Simulation summary

Sr3Zn7Al2 (R-3m, #166) by r²SCAN => Sr 4d PDOS at EF (states/eV/Sr atom) 0.63, Zn 3d PDOS at EF (states/eV/Zn atom) 0.010, Al 3p PDOS at EF (states/eV/Al atom) 0.44
CoAl2 (P4/mmm) by r²SCAN => Co 3d PDOS at EF (states/eV/Co atom) 0.74, Al 3p PDOS at EF (states/eV/Al atom) 0.25
CaNbVIr2 (I-4m2) by r²SCAN => Ca 3d PDOS at EF (states/eV/Ca atom) 0.32, Nb 4d PDOS at EF (states/eV/Nb atom) 0.64, V 3d PDOS at EF (states/eV/V atom) 1.12, Ir 5d PDOS at EF (states/eV/Ir atom) 0.20
Y16Mg3Pd4Al (R3m, #160) by r²SCAN => Y 4d PDOS at EF (states/eV/Y atom) 1.05, Pd 4d PDOS at EF (states/eV/Pd atom) 0.11, Al 3p PDOS at EF (states/eV/Al atom) 0.41
BaLa2Zn6 (P6/mmm, #191) by r²SCAN => Ba 5d PDOS at EF (states/eV/Ba atom) 0.96, La 5d PDOS at EF (states/eV/La atom) 1.63, La 4f PDOS at EF (states/eV/La atom) 0.15, Zn 3d PDOS at EF (states/eV/Zn atom) 0.010
Ba3Sr2In2 (R-3m, #166) by r²SCAN => Ba 5d PDOS at EF (states/eV/Ba atom) 0.51, Sr 4d PDOS at EF (states/eV/Sr atom) 0.55, In 5s PDOS at EF (states/eV/In atom) 0.019, In 5p PDOS at EF (states/eV/In atom) 1.26
Y2Rh2Ag (P4/mbm, #127) by r²SCAN => Y 4d PDOS at EF (states/eV/Y atom) 0.49, Rh 4d PDOS at EF (states/eV/Rh atom) 0.43, Ag 4d PDOS at EF (states/eV/Ag atom) 0.066
Ba3Au2Sn7 (Cmmm, #65) by r²SCAN => Ba 5d PDOS at EF (states/eV/Ba atom) 0.40, Au 5d PDOS at EF (states/eV/Au atom) 0.096, Sn 5s PDOS at EF (states/eV/Sn atom) 0.063, Sn 5p PDOS at EF (states/eV/Sn atom) 0.42
TiMoAs4 (Cm) by r²SCAN => Ti 3d PDOS at EF (states/eV/Ti atom) 0.13, Mo 4d PDOS at EF (states/eV/Mo atom) 0.077, As 4s PDOS at EF (states/eV/As atom) 0.002, As 4p PDOS at EF (states/eV/As atom) 0.030
CuAu6Ga2 (C2/m, #12) by r²SCAN => Cu 3d PDOS at EF (states/eV/Cu atom) 0.096, Au 5d PDOS at EF (states/eV/Au atom) 0.093, Ga 4s PDOS at EF (states/eV/Ga atom) 0.15, Ga 4p PDOS at EF (states/eV/Ga atom) 0.35
Ba2ZnGa (P21/m) by r²SCAN => Ba 5d PDOS at EF (states/eV/Ba atom) 0.96, Zn 3d PDOS at EF (states/eV/Zn atom) 0.010, Ga 4s PDOS at EF (states/eV/Ga atom) 0.022, Ga 4p PDOS at EF (states/eV/Ga atom) 0.47
Hf4ZnPN2 (P-6m2, #187) by r²SCAN => Hf 5d PDOS at EF (states/eV/Hf atom) 0.35, Zn 3d PDOS at EF (states/eV/Zn atom) 0.014, P 3p PDOS at EF (states/eV/P atom) 0.053, N 2p PDOS at EF (states/eV/N atom) 0.043
MgIn14Sn (Amm2, #38) by r²SCAN => In 5s PDOS at EF (states/eV/In atom) 0.13, In 5p PDOS at EF (states/eV/In atom) 0.27, Sn 5s PDOS at EF (states/eV/Sn atom) 0.090, Sn 5p PDOS at EF (states/eV/Sn atom) 0.47
FeRh2Pt9 (P4/mmm, #123) by r²SCAN => Fe 3d PDOS at EF (states/eV/Fe atom) 0.38, Rh 4d PDOS at EF (states/eV/Rh atom) 1.97, Pt 5d PDOS at EF (states/eV/Pt atom) 1.12
LaY3Rh4 (R-3m) by r²SCAN => La 5d PDOS at EF (states/eV/La atom) 0.40, La 4f PDOS at EF (states/eV/La atom) 0.042, Y 4d PDOS at EF (states/eV/Y atom) 0.39, Rh 4d PDOS at EF (states/eV/Rh atom) 0.63
ScMn2B2 (I4/mmm, #139) by r²SCAN => Sc 3d PDOS at EF (states/eV/Sc atom) 0.28, Mn 3d PDOS at EF (states/eV/Mn atom) 0.59, B 2p PDOS at EF (states/eV/B atom) 0.17
SrMgIrZn2 (P4/mmm, #123) by r²SCAN => Sr 4d PDOS at EF (states/eV/Sr atom) 0.65, Ir 5d PDOS at EF (states/eV/Ir atom) 0.19, Zn 3d PDOS at EF (states/eV/Zn atom) 0.010
Pt2GaSn (P21/m) by r²SCAN => Pt 5d PDOS at EF (states/eV/Pt atom) 0.19, Ga 4s PDOS at EF (states/eV/Ga atom) 0.056, Ga 4p PDOS at EF (states/eV/Ga atom) 0.27, Sn 5s PDOS at EF (states/eV/Sn atom) 0.066, Sn 5p PDOS at EF (states/eV/Sn atom) 0.35
CaRhO3 (Cmcm) by r²SCAN => Ca 3d PDOS at EF (states/eV/Ca atom) 0.017, Rh 4d PDOS at EF (states/eV/Rh atom) 0.77, O 2p PDOS at EF (states/eV/O atom) 0.22
ZrTaNi2 (Amm2, #38) by r²SCAN => Zr 4d PDOS at EF (states/eV/Zr atom) 0.79, Ta 5d PDOS at EF (states/eV/Ta atom) 1.12, Ni 3d PDOS at EF (states/eV/Ni atom) 0.51
CsMo3Se3 (P63/m, #176) by r2SCAN+rVV10 => Mo 4d PDOS at EF (states/eV/Mo atom) 0.016, Se 4p PDOS at EF (states/eV/Se atom) 0.003
LaFeCuSi2 (I-4m2, #119) by r²SCAN => La 5d PDOS at EF (states/eV/La atom) 0.57, La 4f PDOS at EF (states/eV/La atom) 0.073, Fe 3d PDOS at EF (states/eV/Fe atom) 0.98, Cu 3d PDOS at EF (states/eV/Cu atom) 0.084, Si 3p PDOS at EF (states/eV/Si atom) 0.18
La6Rh3C (P21/c) by r²SCAN => La 5d PDOS at EF (states/eV/La atom) 0.70, La 4f PDOS at EF (states/eV/La atom) 0.063, Rh 4d PDOS at EF (states/eV/Rh atom) 0.20, C 2p PDOS at EF (states/eV/C atom) 0.23
La4Pd3Ge (Pmm2, #25) by r²SCAN => La 5d PDOS at EF (states/eV/La atom) 0.86, La 4f PDOS at EF (states/eV/La atom) 0.092, Pd 4d PDOS at EF (states/eV/Pd atom) 0.093, Ge 4s PDOS at EF (states/eV/Ge atom) 0.018, Ge 4p PDOS at EF (states/eV/Ge atom) 0.27
Ba2PdCuP2 (P-6m2, #187) by r²SCAN => Ba 5d PDOS at EF (states/eV/Ba atom) 0.10, Pd 4d PDOS at EF (states/eV/Pd atom) 0.23, Cu 3d PDOS at EF (states/eV/Cu atom) 0.16, P 3p PDOS at EF (states/eV/P atom) 0.32
Y3Cu4Ga4 (Immm) by r²SCAN => Y 4d PDOS at EF (states/eV/Y atom) 1.04, Cu 3d PDOS at EF (states/eV/Cu atom) 0.21, Ga 4s PDOS at EF (states/eV/Ga atom) 0.030, Ga 4p PDOS at EF (states/eV/Ga atom) 0.85
Er5Pt4 (Pnma) by r²SCAN => Er 5d PDOS at EF (states/eV/Er atom) 0.73, Pt 5d PDOS at EF (states/eV/Pt atom) 0.13
Ca2CoRhSn4 (Amm2, #38) by r²SCAN => Ca 3d PDOS at EF (states/eV/Ca atom) 0.26, Co 3d PDOS at EF (states/eV/Co atom) 0.94, Rh 4d PDOS at EF (states/eV/Rh atom) 0.35, Sn 5s PDOS at EF (states/eV/Sn atom) 0.041, Sn 5p PDOS at EF (states/eV/Sn atom) 0.28
MgPtGa5 (P4/mmm, #123) by r²SCAN => Pt 5d PDOS at EF (states/eV/Pt atom) 0.22, Ga 4s PDOS at EF (states/eV/Ga atom) 0.12, Ga 4p PDOS at EF (states/eV/Ga atom) 0.23
La5Ag4 (C2/m) by r²SCAN => La 5d PDOS at EF (states/eV/La atom) 1.24, La 4f PDOS at EF (states/eV/La atom) 0.13, Ag 4d PDOS at EF (states/eV/Ag atom) 0.040
HfZrPdAu (P4mm) by r²SCAN => Hf 5d PDOS at EF (states/eV/Hf atom) 0.63, Zr 4d PDOS at EF (states/eV/Zr atom) 0.65, Pd 4d PDOS at EF (states/eV/Pd atom) 0.10, Au 5d PDOS at EF (states/eV/Au atom) 0.041
Nb5Mo4Co (P4/mmm, #123) by r²SCAN => Nb 4d PDOS at EF (states/eV/Nb atom) 0.52, Mo 4d PDOS at EF (states/eV/Mo atom) 0.63, Co 3d PDOS at EF (states/eV/Co atom) 0.42